Computed values

When a neutral Ge-on-Ni antisite in rhombohedral SrNiGe$_{2}$ [R-3m] (32-atom cell, from the pure elements) is calculated with GGA-PBEsol, the formation energy is 1.26 eV.

We ran r²SCAN on a neutral Zn monovacancy (site 2 of 6) in monoclinic CdZn$_{3}$O$_{4}$ [Pm] (32-atom cell, from the pure elements) and found that its formation energy is 5.90 eV.

We ran optB88-vdW on a neutral Ge-on-Sn antisite (site 2 of 2) in Sn2GeS3Se3 [P3m1] (36-atom cell, from the pure elements) and found that its formation energy is 0.55 eV.

When a neutral W-on-Mn antisite in NbWMn4 [F-43m, cubic] (24-atom cell, from the pure elements) is calculated with PET-OMat-S (machine-learned potential), the formation energy is 0.76 eV.

We ran GGA-PBEsol on a neutral Ru vacancy (next to 8 Si) in Ru8GeSi7 [P4/mmm] (32-atom cell, from the pure elements) and found that its formation energy is 2.59 eV.

When a neutral Pt vacancy (4-fold site) in Ca2RhPt3Sn4 [P-4m2] (30-atom cell, from the pure elements) is calculated with HSE (remark: doubtful: it includes the strain energy of another functional's geometry), the formation energy is 1.46 eV.

We ran GGA-PBEsol on a neutral Cu-on-Ge antisite in monoclinic Au$_{8}$CuGe$_{2}$ [C2/m] (33-atom cell, from the pure elements) (remark: doubtful) and found that its formation energy is -0.11 eV.

When a neutral In monovacancy (next to 4 As) in monoclinic In$_{5}$As$_{4}$Sb [Cm] (30-atom cell, from the pure elements) is calculated with r2SCAN+D3(BJ)-ATM (remark: doubtful), the formation energy is 3.75 eV.

We ran r2SCAN+SOC on a neutral Mo vacancy in HfTiMoCu [P4mm] (32-atom cell, from the pure elements) (remark: doubtful: it includes the strain energy of another functional's geometry) and found that its formation energy is 2.10 eV.

We ran r²SCAN on a neutral O vacancy in LaScO3 [P-6m2] (45-atom cell, from the pure elements) and found that its formation energy is 5.86 eV.

We ran r2SCAN+rVV10 on a neutral Al-on-Ag antisite in NiAgCu4Al2 [R3m] (32-atom cell, from the pure elements) and found that its formation energy is -0.66 eV.

When a neutral Y monovacancy (site 2 of 3) in rhombohedral Y$_{5}$Zr$_{3}$N$_{8}$ [R-3m] (32-atom cell, from the pure elements) is calculated with GGA-PBEsol, the formation energy is 5.26 eV.

We ran r2SCAN+rVV10 on a neutral Mo-on-Te antisite in orthorhombic Mo$_{2}$S$_{3}$Te [Pmc2$_{1}$] (24-atom cell, from the pure elements) and found that its formation energy is 3.82 eV.

When a neutral Ge monovacancy (site 2 of 2) in tetragonal BaLaRu$_{2}$Ge$_{2}$ [P4mm] (24-atom cell, from the pure elements) is calculated with PET-OMAD-S (machine-learned potential), the formation energy is 3.38 eV.

When a neutral Y-on-Sc antisite (site 2 of 5) in YSc5InN7 [R3m] (42-atom cell, from the pure elements) is calculated with r2SCAN+rVV10, the formation energy is 0.77 eV.

When a neutral C monovacancy in tetragonal TiHfCN [P4/mmm] (32-atom cell, from the pure elements) is calculated with r²SCAN, the formation energy is 1.13 eV.

When a neutral In-on-Ga antisite in orthorhombic In$_{3}$Ga$_{2}$N$_{5}$ [Imm2] (30-atom cell, from the pure elements) is calculated with vdW-DF2 (remark: doubtful: it includes the strain energy of another functional's geometry), the formation energy is 1.97 eV.

We ran r2SCAN+D4 on a neutral Al monovacancy (4-fold site) in tetragonal ZnAl$_{5}$S$_{8}$ [I-4m2] (28-atom cell, from the pure elements) (remark: doubtful: it includes the strain energy of another functional's geometry) and found that its formation energy is 0.37 eV.

When a neutral Cu-on-Ag antisite in Ag2CuSnSe4 [I-42m, tetragonal] (32-atom cell, from the pure elements) is calculated with r2SCAN+SOC (remark: doubtful: it includes the strain energy of another functional's geometry), the formation energy is -0.21 eV.

When a neutral Sb-on-Ga antisite (next to 1 P and 3 Sb) in rhombohedral Ga$_{3}$Al$_{2}$P$_{2}$Sb$_{3}$ [R3m] (30-atom cell, from the pure elements) is calculated with MS1 (remark: doubtful: it includes the strain energy of another functional's geometry), the formation energy is 2.32 eV.

We ran DFT-LDA on a neutral Al monovacancy in orthorhombic ScAl$_{2}$ [Cmmm] (72-atom cell, Al-rich) (remark: doubtful: it includes the strain energy of another functional's geometry) and found that its formation energy is 1.71 eV.

When a neutral Ta-on-W antisite (site 2 of 2) in trigonal TaW$_{2}$SnS$_{8}$ [P3m1] (36-atom cell, from the pure elements) is calculated with HSE (remark: doubtful: it includes the strain energy of another functional's geometry), the formation energy is -1.15 eV.

When a neutral Pt monovacancy in tetragonal ScPt$_{2}$Ag [I4/mmm] (32-atom cell, from the pure elements) is calculated with r2SCAN+rVV10, the formation energy is 2.30 eV.

When a neutral Se-on-S antisite (site 3 of 5) in monoclinic CdZn$_{5}$S$_{5}$Se [Cm] (36-atom cell, from the pure elements) is calculated with GGA-PBEsol, the formation energy is 0.31 eV.

When a neutral O monovacancy (site 1 of 4) in sigma-Ni$_{2}$P$_{2}$O$_{7}$ (44-atom cell, from the pure elements) is calculated with r2SCAN+rVV10 (remark: not the ground state; doubtful: it includes the strain energy of another functional's geometry), the formation energy is 4.14 eV.

We ran DFT-LDA on a neutral Mg interstitial in orthorhombic MgZnO$_{2}$ [Pmc2$_{1}$] (32-atom cell, from the pure elements) (remark: doubtful: it includes the strain energy of another functional's geometry) and found that its formation energy is 1.19 eV.

When neutral C at an interstitial site in orthorhombic Y$_{3}$Co$_{2}$Al$_{9}$ [Immm] (28-atom cell, from the pure elements) is calculated with rev-vdW-DF2 (remark: doubtful: it includes the strain energy of another functional's geometry), the formation energy is 0.19 eV.

We ran SOGGA on a neutral Cd monovacancy (site 2 of 2) in tetragonal Cd$_{4}$HgTe$_{5}$ [I-4m2] (30-atom cell, from the pure elements) (remark: doubtful: it includes the strain energy of another functional's geometry) and found that its formation energy is 2.67 eV.

When a neutral Nb-on-Zr antisite in tetragonal ZrNbGa [P4/nmm] (24-atom cell, from the pure elements) is calculated with PET-OMAD-S (machine-learned potential), the formation energy is 0.70 eV.

When a neutral Y interstitial in rhombohedral RbYTl$_{2}$Cl$_{6}$ [R3] (30-atom cell, from the pure elements) is calculated with r²SCAN (remark: doubtful: it includes the strain energy of another functional's geometry), the formation energy is 0.51 eV.

When neutral C at an interstitial site in tetragonal Rh$_{2}$PdSi$_{2}$ [P4/mbm] (30-atom cell, from the pure elements) is calculated with HSE (remark: doubtful: it includes the strain energy of another functional's geometry), the formation energy is 3.48 eV.

When a neutral Ti-on-La antisite in rhombohedral NaLaTi$_{2}$O$_{6}$ [R3] (40-atom cell, from the pure elements) is calculated with PET-OMat-S (machine-learned potential), the formation energy is 2.81 eV.